First-principles data

With r2SCAN+rVV10, we obtain for VSn2S3Te2Se (Cm, No. 8) a magnetic moment of 0.13 μB per atom.
Calculations on SrFeCr2O8 (P-3m1, No. 164) (+2% uniaxial strain along [11-20]) with DFT (PBEsol) yield a magnetic moment of 0.33 μB per atom.
With r2SCAN+rVV10, we obtain for Ir2CoAl4 (P4/mmm, No. 123) (on the lattice of Cu2CoAl4) a magnetic moment of 0.07 μB per atom.
When Fe3Ge (P63/mmc) is measured, the saturation moment per atom is 1.65 μB (hexagonal D0_19 (ε), 0 K). With WC, we obtain for ε-Fe3Ge a magnetic moment of 1.61 μB per atom.
With DFT (LDA), we obtain for CuHf (Pm-3m, No. 221) (remark: doubtful) a magnetic moment of 0.00 μB per atom.
Calculations on ZnMn2TiO6 (R3, No. 146) (+1.5% biaxial strain in the (0001) plane, other dimensions held) with hybrid DFT (HSE06) yield a magnetic moment of 0.20 μB per atom.
With DFT (PBEsol), we obtain for anti-ThCr2Si2-type Gd2BiO2 (-2% biaxial strain in the (001) plane) a magnetic moment of 2.79 μB per atom.
Calculations on FeZn6 (Fm-3m, No. 225) (+3% biaxial strain in the (111) plane) with EV93 yield a magnetic moment of 0.19 μB per atom.
With TPSS, we obtain for TiFeIr6 (P-6m2, No. 187) (remark: not the ground state) a magnetic moment of 0.30 μB per atom.
Calculations on CrFeCo4Al2 (R-3m) with PBEsol+SOC yield a magnetic moment of 1.00 μB per atom.
Calculations on LaCmBr3Cl3 (P-6) (+3% uniaxial strain along [11-20], other dimensions held) with MVS yield a magnetic moment of 0.88 μB per atom.
Calculations on Mn2CrTe6 (C2/m) with r2SCAN+rVV10 yield a magnetic moment of 0.96 μB per atom.
Calculations on CmPt2 (Fd-3m, No. 227) (at 12 GPa) with hybrid DFT (HSE06) yield a magnetic moment of 2.36 μB per atom.
With DFT (r2SCAN), we obtain for YbMn2Ge2 (I4/mmm) (-0.8% biaxial strain in the (001) plane) (remark: not the ground state; 4f moments left out) a magnetic moment of 1.51 μB per atom.
Measurements on MnPt3 (Cu3Au type, Pm-3m) find a saturation moment per atom of 1.03 μB (77 K). With DFT (r2SCAN), we obtain for MnPt3 (P6_3/mmc, No. 194) a magnetic moment of 1.18 μB per atom.
With WC, we obtain for Pt2Ni (P-3m1, No. 164) a magnetic moment of 0.48 μB per atom.